Relaxed structures from a DFT study of these cases:
- MoCl5 adsorbed on a full inhibitor layer of iodoethane (bound by EtI → C2H5* + I*; 1.7 per nm²) on bare TiN(100)
- the reaction MoCl5 → MoCl4* + Cl* at a full inhibitor layer of iodoethane (bound by EtI → C2H5* + I*; 1.7 per nm²) on bare TiN(100)
- MoCl5 adsorbed on a full inhibitor layer of iodoethane (bound by EtI → C2H5* + I*; 1.7 per nm²), less one molecule per cell, on bare TiN(100)
- the reaction MoCl5 → MoCl4* + Cl* at a full inhibitor layer of iodoethane (bound by EtI → C2H5* + I*; 1.7 per nm²), less one molecule per cell, on bare TiN(100)

They can include metastable forms and reference structures, such as a clean host or a free molecule. Learned potentials proposed many of the starting structures, and made any amorphous part.

A slab (C4Cl5H10I2MoN80Ti80, net moment 1.1 μB), relaxed in r2SCAN+rVV10 with the first 80 atoms held:
182
Lattice="13.3585 0 0 0 13.3585 0 0 0 22.5" pbc="T T F"
N 0 0 6
N 6.679 0 6
Ti 4.676 0.668 6
Ti 11.355 0.668 6
N 2.672 1.336 6
N 9.351 1.336 6
Ti 0.668 2.004 6
Ti 7.347 2.004 6
N 5.343 2.672 6
N 12.023 2.672 6
Ti 3.34 3.34 6
Ti 10.019 3.34 6
N 1.336 4.008 6
N 8.015 4.008 6
Ti 6.011 4.676 6
Ti 12.691 4.676 6
N 4.008 5.343 6
N 10.687 5.343 6
Ti 2.004 6.011 6
Ti 8.683 6.011 6
N 0 6.679 6
N 6.679 6.679 6
Ti 4.676 7.347 6
Ti 11.355 7.347 6
N 2.672 8.015 6
N 9.351 8.015 6
Ti 0.668 8.683 6
Ti 7.347 8.683 6
N 5.343 9.351 6
N 12.023 9.351 6
Ti 3.34 10.019 6
Ti 10.019 10.019 6
N 1.336 10.687 6
N 8.015 10.687 6
Ti 6.011 11.355 6
Ti 12.691 11.355 6
N 4.008 12.023 6
N 10.687 12.023 6
Ti 2.004 12.691 6
Ti 8.683 12.691 6
Ti 0 0 8.112
Ti 6.679 0 8.112
N 4.676 0.668 8.112
N 11.355 0.668 8.112
Ti 2.672 1.336 8.112
Ti 9.351 1.336 8.112
N 0.668 2.004 8.112
N 7.347 2.004 8.112
Ti 5.343 2.672 8.112
Ti 12.023 2.672 8.112
N 3.34 3.34 8.112
N 10.019 3.34 8.112
Ti 1.336 4.008 8.112
Ti 8.015 4.008 8.112
N 6.011 4.676 8.112
N 12.691 4.676 8.112
Ti 4.008 5.343 8.112
Ti 10.687 5.343 8.112
N 2.004 6.011 8.112
N 8.683 6.011 8.112
Ti 0 6.679 8.112
Ti 6.679 6.679 8.112
N 4.676 7.347 8.112
N 11.355 7.347 8.112
Ti 2.672 8.015 8.112
Ti 9.351 8.015 8.112
N 0.668 8.683 8.112
N 7.347 8.683 8.112
Ti 5.343 9.351 8.112
Ti 12.023 9.351 8.112
N 3.34 10.019 8.112
N 10.019 10.019 8.112
Ti 1.336 10.687 8.112
Ti 8.015 10.687 8.112
N 6.011 11.355 8.112
N 12.691 11.355 8.112
Ti 4.008 12.023 8.112
Ti 10.687 12.023 8.112
N 2.004 12.691 8.112
N 8.683 12.691 8.112
Ti 11.369 0.632 10.225
Ti 4.689 0.659 10.217
N 2.673 1.334 10.244
N 9.358 1.344 10.244
Ti 0.674 2.039 10.222
Ti 7.336 1.982 10.218
N 5.339 2.679 10.243
N 12.018 2.667 10.24
Ti 3.317 3.357 10.217
Ti 10.032 3.383 10.216
N 1.334 4.011 10.233
N 8.014 4.001 10.241
Ti 6.022 4.701 10.224
Ti 12.697 4.678 10.225
N 4.008 5.344 10.24
N 10.691 5.342 10.235
Ti 1.991 5.98 10.224
Ti 8.689 6.007 10.226
N 0.002 6.687 10.247
Ti 4.695 7.335 10.216
Ti 11.342 7.31 10.232
N 2.667 8.01 10.246
N 9.355 8.021 10.249
Ti 0.644 8.718 10.226
Ti 7.344 8.654 10.224
N 5.344 9.355 10.243
Ti 3.332 10.028 10.217
Ti 10.057 10.037 10.229
N 8.02 10.676 10.244
Ti 6.02 11.379 10.22
N 4 12.027 10.244
Ti 1.969 12.682 10.23
Ti 8.67 12.692 10.214
N 0 0.006 10.274
N 6.679 0.002 10.255
N 6.686 6.677 10.262
N 12.02 9.346 10.277
N 1.332 10.69 10.273
N 10.689 12.022 10.27
Ti 12.695 11.356 10.375
Ti 9.329 1.338 12.231
Ti 2.678 1.357 12.241
Ti 5.358 2.659 12.237
Ti 12.019 2.683 12.229
Ti 8.011 4.017 12.236
Ti 4.014 5.345 12.241
Ti 0.002 6.667 12.239
Ti 2.68 8.018 12.226
Ti 9.336 8 12.247
Ti 5.353 9.339 12.235
Ti 7.999 10.692 12.235
Ti 4.027 12.031 12.243
N 4.659 0.68 12.318
N 11.339 0.693 12.319
N 0.677 2.037 12.297
N 7.351 2.021 12.331
N 3.354 3.348 12.323
N 10.007 3.325 12.318
N 6.007 4.66 12.331
N 12.7 4.676 12.345
N 8.698 6.003 12.328
N 11.343 7.309 12.335
N 4.663 7.351 12.331
N 0.681 8.664 12.33
N 7.352 8.695 12.335
N 3.371 10.009 12.318
N 9.997 10.008 12.325
N 6.007 11.34 12.333
N 2.023 12.713 12.329
N 8.66 12.699 12.284
Ti 0.008 0.032 12.423
Ti 6.674 0.005 12.432
N 2.007 6.018 12.363
Ti 6.666 6.683 12.431
Ti 12.011 9.326 12.424
Ti 1.375 10.68 12.422
N 12.691 11.36 12.43
Ti 10.653 12.04 12.421
Ti 1.348 4.01 12.555
Ti 10.68 5.326 12.571
Mo 12.678 11.401 14.64
H 2.453 1.801 14.666
C 1.471 3.773 14.662
C 10.689 4.906 14.655
Cl 0.039 0.36 14.807
H 11.135 3.906 14.767
Cl 11.94 9.104 14.813
Cl 1.641 10.635 14.814
Cl 10.363 12.136 14.802
H 9.634 4.792 14.945
H 0.456 3.469 14.953
I 6.593 0.055 15.149
H 3.515 3.15 15.097
H 1.637 4.758 15.116
C 2.493 2.775 15.191
I 6.67 6.668 15.162
H 12.407 6.121 15.253
C 11.384 5.893 15.579
H 10.842 6.836 15.633
H 2.332 2.515 16.242
H 11.463 5.507 16.601
Cl 12.682 11.406 16.988

A slab (C4Cl5H10I2MoN80Ti80, net moment 1 μB), relaxed in r2SCAN+rVV10 with the first 80 atoms held:
182
Lattice="13.3585 0 0 0 13.3585 0 0 0 22.5" pbc="T T F"
N 0 0 6
N 6.679 0 6
Ti 4.676 0.668 6
Ti 11.355 0.668 6
N 2.672 1.336 6
N 9.351 1.336 6
Ti 0.668 2.004 6
Ti 7.347 2.004 6
N 5.343 2.672 6
N 12.023 2.672 6
Ti 3.34 3.34 6
Ti 10.019 3.34 6
N 1.336 4.008 6
N 8.015 4.008 6
Ti 6.011 4.676 6
Ti 12.691 4.676 6
N 4.008 5.343 6
N 10.687 5.343 6
Ti 2.004 6.011 6
Ti 8.683 6.011 6
N 0 6.679 6
N 6.679 6.679 6
Ti 4.676 7.347 6
Ti 11.355 7.347 6
N 2.672 8.015 6
N 9.351 8.015 6
Ti 0.668 8.683 6
Ti 7.347 8.683 6
N 5.343 9.351 6
N 12.023 9.351 6
Ti 3.34 10.019 6
Ti 10.019 10.019 6
N 1.336 10.687 6
N 8.015 10.687 6
Ti 6.011 11.355 6
Ti 12.691 11.355 6
N 4.008 12.023 6
N 10.687 12.023 6
Ti 2.004 12.691 6
Ti 8.683 12.691 6
Ti 0 0 8.112
Ti 6.679 0 8.112
N 4.676 0.668 8.112
N 11.355 0.668 8.112
Ti 2.672 1.336 8.112
Ti 9.351 1.336 8.112
N 0.668 2.004 8.112
N 7.347 2.004 8.112
Ti 5.343 2.672 8.112
Ti 12.023 2.672 8.112
N 3.34 3.34 8.112
N 10.019 3.34 8.112
Ti 1.336 4.008 8.112
Ti 8.015 4.008 8.112
N 6.011 4.676 8.112
N 12.691 4.676 8.112
Ti 4.008 5.343 8.112
Ti 10.687 5.343 8.112
N 2.004 6.011 8.112
N 8.683 6.011 8.112
Ti 0 6.679 8.112
Ti 6.679 6.679 8.112
N 4.676 7.347 8.112
N 11.355 7.347 8.112
Ti 2.672 8.015 8.112
Ti 9.351 8.015 8.112
N 0.668 8.683 8.112
N 7.347 8.683 8.112
Ti 5.343 9.351 8.112
Ti 12.023 9.351 8.112
N 3.34 10.019 8.112
N 10.019 10.019 8.112
Ti 1.336 10.687 8.112
Ti 8.015 10.687 8.112
N 6.011 11.355 8.112
N 12.691 11.355 8.112
Ti 4.008 12.023 8.112
Ti 10.687 12.023 8.112
N 2.004 12.691 8.112
N 8.683 12.691 8.112
Ti 11.37 0.637 10.231
Ti 4.692 0.657 10.216
N 2.671 1.332 10.243
N 9.359 1.344 10.246
Ti 0.665 2.037 10.227
Ti 7.337 1.982 10.219
N 5.338 2.678 10.244
N 12.016 2.666 10.246
Ti 3.319 3.358 10.22
Ti 10.036 3.379 10.222
N 1.334 4.009 10.235
N 8.013 4.002 10.243
Ti 6.015 4.701 10.229
Ti 12.694 4.671 10.223
N 4.007 5.342 10.243
N 10.689 5.341 10.234
Ti 1.996 5.978 10.22
Ti 8.684 6.007 10.224
N 0.002 6.686 10.241
Ti 4.695 7.327 10.223
Ti 11.338 7.313 10.224
N 2.668 8.01 10.244
N 9.352 8.022 10.248
Ti 0.645 8.72 10.222
Ti 7.343 8.654 10.222
N 5.344 9.352 10.243
Ti 3.334 10.027 10.214
Ti 10.055 10.038 10.229
N 8.02 10.677 10.245
Ti 6.021 11.379 10.22
N 4.001 12.025 10.241
Ti 1.966 12.675 10.226
Ti 8.67 12.694 10.217
N -0.001 0.006 10.277
N 6.68 0.001 10.255
N 6.684 6.676 10.264
N 12.019 9.348 10.276
N 1.331 10.688 10.272
N 10.688 12.024 10.273
Ti 12.694 11.355 10.373
Ti 2.674 1.346 12.226
Ti 9.329 1.337 12.235
Ti 5.356 2.657 12.237
Ti 8.01 4.018 12.238
Ti 0.003 6.667 12.224
Ti 2.68 8.019 12.222
Ti 9.332 8.005 12.245
Ti 5.354 9.336 12.236
Ti 7.999 10.694 12.236
Ti 4.028 12.026 12.239
N 4.658 0.675 12.319
N 11.34 0.692 12.33
N 0.679 2.039 12.318
N 7.35 2.022 12.329
Ti 12.016 2.69 12.257
N 3.347 3.328 12.33
N 10.004 3.336 12.327
N 6.005 4.658 12.339
N 12.703 4.679 12.325
Ti 4.008 5.341 12.266
N 2 6.026 12.327
N 8.698 6.003 12.326
N 11.342 7.313 12.315
N 4.661 7.35 12.342
N 0.679 8.662 12.323
N 7.351 8.696 12.33
N 3.372 10.007 12.313
N 9.997 10.007 12.326
N 6.007 11.339 12.336
N 2.024 12.705 12.324
N 8.662 12.698 12.288
Ti 0.008 0.029 12.426
Ti 6.673 0.004 12.431
Ti 6.665 6.681 12.435
Ti 12.011 9.322 12.425
Ti 1.371 10.676 12.422
N 12.69 11.355 12.431
Ti 10.654 12.037 12.425
Ti 1.351 4.01 12.536
Ti 10.678 5.341 12.544
H 12.195 3.309 14.579
C 1.62 4.189 14.645
C 10.867 5.058 14.639
H 3.309 5.595 14.609
Mo 12.694 11.352 14.647
Cl 0.109 0.305 14.816
Cl 11.922 9.039 14.813
Cl 1.651 10.58 14.812
Cl 10.386 12.123 14.809
H 3.764 3.906 14.943
H 10.496 2.934 14.972
H 0.84 4.886 14.983
H 11.589 5.816 14.974
H 1.379 3.218 15.098
C 11.29 3.673 15.106
C 2.991 4.661 15.111
H 9.902 5.34 15.084
I 6.617 0.078 15.151
I 6.749 6.701 15.164
H 11.578 3.638 16.162
H 3.03 4.912 16.176
Cl 12.692 11.353 16.988

A slab (C4H10I2N80Ti80), relaxed in r2SCAN+rVV10 with the first 80 atoms held:
176
Lattice="13.3585 0 0 0 13.3585 0 0 0 25" pbc="T T F"
N 0 0 6
N 6.679 0 6
Ti 4.676 0.668 6
Ti 11.355 0.668 6
N 2.672 1.336 6
N 9.351 1.336 6
Ti 0.668 2.004 6
Ti 7.347 2.004 6
N 5.343 2.672 6
N 12.023 2.672 6
Ti 3.34 3.34 6
Ti 10.019 3.34 6
N 1.336 4.008 6
N 8.015 4.008 6
Ti 6.011 4.676 6
Ti 12.691 4.676 6
N 4.008 5.343 6
N 10.687 5.343 6
Ti 2.004 6.011 6
Ti 8.683 6.011 6
N 0 6.679 6
N 6.679 6.679 6
Ti 4.676 7.347 6
Ti 11.355 7.347 6
N 2.672 8.015 6
N 9.351 8.015 6
Ti 0.668 8.683 6
Ti 7.347 8.683 6
N 5.343 9.351 6
N 12.023 9.351 6
Ti 3.34 10.019 6
Ti 10.019 10.019 6
N 1.336 10.687 6
N 8.015 10.687 6
Ti 6.011 11.355 6
Ti 12.691 11.355 6
N 4.008 12.023 6
N 10.687 12.023 6
Ti 2.004 12.691 6
Ti 8.683 12.691 6
Ti 0 0 8.112
Ti 6.679 0 8.112
N 4.676 0.668 8.112
N 11.355 0.668 8.112
Ti 2.672 1.336 8.112
Ti 9.351 1.336 8.112
N 0.668 2.004 8.112
N 7.347 2.004 8.112
Ti 5.343 2.672 8.112
Ti 12.023 2.672 8.112
N 3.34 3.34 8.112
N 10.019 3.34 8.112
Ti 1.336 4.008 8.112
Ti 8.015 4.008 8.112
N 6.011 4.676 8.112
N 12.691 4.676 8.112
Ti 4.008 5.343 8.112
Ti 10.687 5.343 8.112
N 2.004 6.011 8.112
N 8.683 6.011 8.112
Ti 0 6.679 8.112
Ti 6.679 6.679 8.112
N 4.676 7.347 8.112
N 11.355 7.347 8.112
Ti 2.672 8.015 8.112
Ti 9.351 8.015 8.112
N 0.668 8.683 8.112
N 7.347 8.683 8.112
Ti 5.343 9.351 8.112
Ti 12.023 9.351 8.112
N 3.34 10.019 8.112
N 10.019 10.019 8.112
Ti 1.336 10.687 8.112
Ti 8.015 10.687 8.112
N 6.011 11.355 8.112
N 12.691 11.355 8.112
Ti 4.008 12.023 8.112
Ti 10.687 12.023 8.112
N 2.004 12.691 8.112
N 8.683 12.691 8.112
N 0 0.011 10.244
Ti 4.697 0.658 10.221
Ti 11.354 0.669 10.23
N 2.673 1.336 10.244
N 9.355 1.346 10.246
Ti 0.668 2.042 10.228
Ti 7.345 1.982 10.222
N 5.341 2.677 10.248
N 12.019 2.672 10.248
Ti 3.316 3.35 10.223
Ti 10.035 3.381 10.226
N 1.333 4.008 10.243
N 8.013 4.005 10.247
Ti 6.015 4.7 10.232
Ti 12.694 4.67 10.231
N 4.007 5.34 10.247
N 10.69 5.343 10.243
Ti 1.996 5.975 10.223
Ti 8.687 6.014 10.227
N -0.001 6.68 10.243
Ti 4.686 7.332 10.225
Ti 11.338 7.309 10.225
N 2.671 8.008 10.244
N 9.349 8.018 10.249
Ti 0.662 8.69 10.223
Ti 7.336 8.656 10.225
N 12.017 9.341 10.243
N 5.343 9.353 10.246
Ti 3.342 10.023 10.224
Ti 10.022 10.021 10.226
N 1.337 10.687 10.238
N 8.014 10.679 10.246
Ti 6.021 11.376 10.224
Ti 12.695 11.354 10.222
N 4.007 12.024 10.244
N 10.682 12.025 10.24
Ti 1.998 12.69 10.223
Ti 8.661 12.697 10.218
N 6.68 0.001 10.257
N 6.682 6.677 10.266
Ti 2.667 1.337 12.232
Ti 9.339 1.328 12.241
Ti 5.356 2.657 12.239
Ti 8.011 4.017 12.242
Ti 0 6.68 12.233
Ti 2.67 8.026 12.228
Ti 5.344 9.342 12.244
Ti 12.022 9.359 12.235
Ti 1.336 10.687 12.235
Ti 8.012 10.695 12.243
Ti 4.015 12.024 12.246
Ti 10.688 12.024 12.233
Ti 13.354 13.352 12.235
N 4.659 0.672 12.335
N 7.352 2.019 12.333
Ti 12.019 2.675 12.263
N 3.345 3.326 12.333
N 10.007 3.334 12.336
N 6.005 4.659 12.346
N 12.702 4.679 12.33
Ti 4.008 5.341 12.265
N 1.998 6.028 12.334
N 8.699 6.006 12.329
N 4.658 7.351 12.343
Ti 9.342 8.014 12.251
N 7.35 8.7 12.331
N 6.006 11.34 12.336
N 8.697 12.686 12.332
Ti 6.68 0 12.408
N 11.352 0.669 12.385
N 0.667 2.001 12.378
Ti 6.664 6.684 12.42
N 11.353 7.351 12.374
N 0.665 8.683 12.384
N 3.339 10.019 12.383
N 10.018 10.021 12.382
N 12.69 11.356 12.385
N 2.002 12.693 12.381
Ti 1.348 4.005 12.524
Ti 10.681 5.347 12.531
H 12.159 3.319 14.609
C 10.861 5.087 14.648
H 3.287 5.601 14.624
C 1.605 4.19 14.652
H 3.751 3.915 14.943
H 10.449 2.976 14.985
H 0.824 4.888 14.986
H 11.601 5.828 14.983
H 1.363 3.224 15.115
C 11.256 3.698 15.13
C 2.974 4.664 15.122
H 9.902 5.388 15.09
I 6.68 0.036 15.176
I 6.745 6.732 15.18
H 11.528 3.664 16.191
H 3.018 4.905 16.19

A slab (C4H10I2N80Ti80), relaxed in r2SCAN+rVV10 with the first 80 atoms held:
176
Lattice="13.3585 0 0 0 13.3585 0 0 0 25" pbc="T T F"
N 0 0 6
N 6.679 0 6
Ti 4.676 0.668 6
Ti 11.355 0.668 6
N 2.672 1.336 6
N 9.351 1.336 6
Ti 0.668 2.004 6
Ti 7.347 2.004 6
N 5.343 2.672 6
N 12.023 2.672 6
Ti 3.34 3.34 6
Ti 10.019 3.34 6
N 1.336 4.008 6
N 8.015 4.008 6
Ti 6.011 4.676 6
Ti 12.691 4.676 6
N 4.008 5.343 6
N 10.687 5.343 6
Ti 2.004 6.011 6
Ti 8.683 6.011 6
N 0 6.679 6
N 6.679 6.679 6
Ti 4.676 7.347 6
Ti 11.355 7.347 6
N 2.672 8.015 6
N 9.351 8.015 6
Ti 0.668 8.683 6
Ti 7.347 8.683 6
N 5.343 9.351 6
N 12.023 9.351 6
Ti 3.34 10.019 6
Ti 10.019 10.019 6
N 1.336 10.687 6
N 8.015 10.687 6
Ti 6.011 11.355 6
Ti 12.691 11.355 6
N 4.008 12.023 6
N 10.687 12.023 6
Ti 2.004 12.691 6
Ti 8.683 12.691 6
Ti 0 0 8.112
Ti 6.679 0 8.112
N 4.676 0.668 8.112
N 11.355 0.668 8.112
Ti 2.672 1.336 8.112
Ti 9.351 1.336 8.112
N 0.668 2.004 8.112
N 7.347 2.004 8.112
Ti 5.343 2.672 8.112
Ti 12.023 2.672 8.112
N 3.34 3.34 8.112
N 10.019 3.34 8.112
Ti 1.336 4.008 8.112
Ti 8.015 4.008 8.112
N 6.011 4.676 8.112
N 12.691 4.676 8.112
Ti 4.008 5.343 8.112
Ti 10.687 5.343 8.112
N 2.004 6.011 8.112
N 8.683 6.011 8.112
Ti 0 6.679 8.112
Ti 6.679 6.679 8.112
N 4.676 7.347 8.112
N 11.355 7.347 8.112
Ti 2.672 8.015 8.112
Ti 9.351 8.015 8.112
N 0.668 8.683 8.112
N 7.347 8.683 8.112
Ti 5.343 9.351 8.112
Ti 12.023 9.351 8.112
N 3.34 10.019 8.112
N 10.019 10.019 8.112
Ti 1.336 10.687 8.112
Ti 8.015 10.687 8.112
N 6.011 11.355 8.112
N 12.691 11.355 8.112
Ti 4.008 12.023 8.112
Ti 10.687 12.023 8.112
N 2.004 12.691 8.112
N 8.683 12.691 8.112
N 0.004 0.009 10.244
N 6.677 0.001 10.244
Ti 4.663 0.646 10.226
Ti 11.345 0.666 10.223
N 2.671 1.337 10.248
N 9.352 1.347 10.243
Ti 0.683 2.039 10.223
Ti 7.352 2.002 10.227
N 5.34 2.674 10.245
N 12.022 2.672 10.243
Ti 3.317 3.347 10.224
Ti 10.028 3.379 10.225
N 1.334 4.006 10.244
N 8.014 4.008 10.248
Ti 6.022 4.704 10.223
Ti 12.698 4.679 10.232
N 4.006 5.344 10.245
N 10.691 5.342 10.243
Ti 1.986 5.975 10.23
Ti 8.688 6.008 10.229
N 0 6.679 10.247
Ti 4.686 7.344 10.224
Ti 11.344 7.306 10.225
N 2.671 8.011 10.248
N 9.351 8.015 10.247
Ti 0.663 8.68 10.23
Ti 7.336 8.658 10.226
N 12.021 9.34 10.242
N 5.341 9.351 10.249
Ti 3.346 10.043 10.223
Ti 10.026 10.02 10.223
N 1.335 10.687 10.244
N 8.009 10.681 10.243
Ti 5.992 11.362 10.224
Ti 12.691 11.355 10.221
N 10.687 12.022 10.237
Ti 2.022 12.688 10.228
Ti 8.682 12.691 10.222
N 6.683 6.68 10.265
N 4.006 12.024 10.262
Ti 9.344 1.332 12.236
Ti 5.354 2.668 12.228
Ti 12.022 2.671 12.233
Ti 8.012 4.017 12.249
Ti 4.013 5.347 12.244
Ti 2.668 8.021 12.233
Ti 9.343 8.013 12.243
Ti 12.024 9.359 12.233
Ti 1.34 10.69 12.246
Ti 8.019 10.688 12.232
Ti 10.685 12.025 12.233
Ti 6.67 13.355 12.245
Ti 13.351 13.351 12.228
N 4.68 0.684 12.343
Ti 2.672 1.333 12.263
N 0.655 1.993 12.337
N 3.353 3.342 12.334
N 6.004 4.66 12.331
N 12.699 4.666 12.329
N 8.699 6.008 12.33
Ti 13.356 6.677 12.261
N 4.659 7.354 12.339
N 11.35 7.36 12.336
N 7.351 8.699 12.343
Ti 5.342 9.353 12.255
N 3.331 10.002 12.333
N 6.027 11.351 12.332
N 1.986 12.697 12.34
N 11.352 0.67 12.384
N 7.346 2.005 12.384
N 10.017 3.338 12.373
N 2.005 6.014 12.374
Ti 6.667 6.688 12.415
N 0.665 8.683 12.386
N 10.018 10.019 12.382
N 12.688 11.357 12.382
Ti 4.005 12.021 12.414
N 8.681 12.69 12.382
Ti 1.348 3.998 12.527
Ti 10.681 5.346 12.529
H 1.928 1.57 14.646
C 10.98 5.44 14.648
H 13.078 6.074 14.617
C 1.443 3.712 14.654
H 3.318 2.636 14.945
H 0.4 3.631 14.99
H 11.129 4.403 14.979
H 11.918 7.376 14.983
C 2.248 2.51 15.132
H 1.837 4.631 15.107
H 10.031 5.771 15.093
C 12.128 6.314 15.134
I 6.69 6.613 15.178
I 4.018 11.964 15.18
H 2.144 2.305 16.203
H 12.363 6.18 16.196

A slab (C4H10I2N80Ti80), relaxed in r2SCAN+rVV10 with the first 80 atoms held:
176
Lattice="13.3585 0 0 0 13.3585 0 0 0 25" pbc="T T F"
N 0 0 6
N 6.679 0 6
Ti 4.676 0.668 6
Ti 11.355 0.668 6
N 2.672 1.336 6
N 9.351 1.336 6
Ti 0.668 2.004 6
Ti 7.347 2.004 6
N 5.343 2.672 6
N 12.023 2.672 6
Ti 3.34 3.34 6
Ti 10.019 3.34 6
N 1.336 4.008 6
N 8.015 4.008 6
Ti 6.011 4.676 6
Ti 12.691 4.676 6
N 4.008 5.343 6
N 10.687 5.343 6
Ti 2.004 6.011 6
Ti 8.683 6.011 6
N 0 6.679 6
N 6.679 6.679 6
Ti 4.676 7.347 6
Ti 11.355 7.347 6
N 2.672 8.015 6
N 9.351 8.015 6
Ti 0.668 8.683 6
Ti 7.347 8.683 6
N 5.343 9.351 6
N 12.023 9.351 6
Ti 3.34 10.019 6
Ti 10.019 10.019 6
N 1.336 10.687 6
N 8.015 10.687 6
Ti 6.011 11.355 6
Ti 12.691 11.355 6
N 4.008 12.023 6
N 10.687 12.023 6
Ti 2.004 12.691 6
Ti 8.683 12.691 6
Ti 0 0 8.112
Ti 6.679 0 8.112
N 4.676 0.668 8.112
N 11.355 0.668 8.112
Ti 2.672 1.336 8.112
Ti 9.351 1.336 8.112
N 0.668 2.004 8.112
N 7.347 2.004 8.112
Ti 5.343 2.672 8.112
Ti 12.023 2.672 8.112
N 3.34 3.34 8.112
N 10.019 3.34 8.112
Ti 1.336 4.008 8.112
Ti 8.015 4.008 8.112
N 6.011 4.676 8.112
N 12.691 4.676 8.112
Ti 4.008 5.343 8.112
Ti 10.687 5.343 8.112
N 2.004 6.011 8.112
N 8.683 6.011 8.112
Ti 0 6.679 8.112
Ti 6.679 6.679 8.112
N 4.676 7.347 8.112
N 11.355 7.347 8.112
Ti 2.672 8.015 8.112
Ti 9.351 8.015 8.112
N 0.668 8.683 8.112
N 7.347 8.683 8.112
Ti 5.343 9.351 8.112
Ti 12.023 9.351 8.112
N 3.34 10.019 8.112
N 10.019 10.019 8.112
Ti 1.336 10.687 8.112
Ti 8.015 10.687 8.112
N 6.011 11.355 8.112
N 12.691 11.355 8.112
Ti 4.008 12.023 8.112
Ti 10.687 12.023 8.112
N 2.004 12.691 8.112
N 8.683 12.691 8.112
N 0.004 0.01 10.244
N 6.678 0 10.243
Ti 4.667 0.645 10.221
Ti 11.345 0.666 10.224
N 2.671 1.336 10.244
N 9.352 1.347 10.244
Ti 0.679 2.039 10.224
Ti 7.352 2.002 10.227
N 5.34 2.674 10.246
N 12.022 2.671 10.245
Ti 3.318 3.35 10.223
Ti 10.03 3.378 10.225
N 1.333 4.006 10.242
N 8.013 4.008 10.248
Ti 6.017 4.705 10.228
Ti 12.697 4.676 10.233
N 4.005 5.344 10.246
N 10.691 5.342 10.242
Ti 1.988 5.972 10.228
Ti 8.686 6.007 10.229
N -0.001 6.679 10.245
Ti 4.683 7.339 10.229
Ti 11.341 7.306 10.223
N 2.67 8.011 10.247
N 9.349 8.015 10.247
Ti 0.663 8.681 10.229
Ti 7.335 8.656 10.225
N 5.341 9.349 10.249
N 12.02 9.34 10.242
Ti 3.346 10.042 10.222
Ti 10.025 10.02 10.223
N 1.334 10.685 10.243
N 8.009 10.68 10.243
Ti 5.992 11.361 10.224
Ti 12.69 11.356 10.222
N 10.686 12.022 10.237
Ti 2.018 12.683 10.221
Ti 8.681 12.691 10.222
N 6.681 6.679 10.266
N 4.006 12.023 10.259
Ti 2.675 1.326 12.244
Ti 9.343 1.331 12.236
Ti 5.354 2.668 12.228
Ti 12.023 2.672 12.238
Ti 8.012 4.016 12.249
Ti 2.666 8.023 12.231
Ti 9.342 8.011 12.244
Ti 12.024 9.359 12.232
Ti 1.339 10.69 12.244
Ti 8.018 10.687 12.232
Ti 10.685 12.024 12.233
Ti 6.669 13.355 12.244
Ti 13.351 13.352 12.23
N 4.68 0.684 12.331
N 3.351 3.33 12.337
N 6.004 4.66 12.341
N 12.7 4.667 12.334
Ti 4.006 5.344 12.259
N 1.998 6.018 12.346
N 8.7 6.006 12.327
Ti 13.353 6.677 12.254
N 4.657 7.351 12.346
N 11.349 7.359 12.334
N 7.35 8.7 12.336
Ti 5.341 9.351 12.255
N 3.331 10.004 12.338
N 6.024 11.35 12.338
N 1.985 12.696 12.328
N 11.352 0.67 12.383
N 0.662 1.996 12.368
N 7.346 2.004 12.384
N 10.017 3.337 12.374
Ti 6.664 6.688 12.42
N 0.664 8.681 12.385
N 10.017 10.018 12.382
N 12.688 11.357 12.383
Ti 4.005 12.02 12.408
N 8.681 12.689 12.381
Ti 1.347 3.995 12.532
Ti 10.681 5.346 12.531
H 13.02 6.217 14.63
C 1.605 3.991 14.659
H 3.649 4.783 14.724
C 10.969 5.436 14.65
H 1.852 2.955 14.929
H 11.183 4.407 14.969
H 11.775 7.424 15.018
H 0.631 4.2 15.123
H 10 5.703 15.095
H 2.394 5.984 15.069
C 2.666 4.935 15.207
C 12.055 6.376 15.152
I 6.756 6.686 15.18
I 3.959 12.078 15.175
H 12.298 6.238 16.212
H 2.866 4.793 16.275
